{"compound": "PtHfS4", "space_group": "P1, No. 1", "method": "r2SCAN0", "calculated band-gap energy [eV]": 2.58}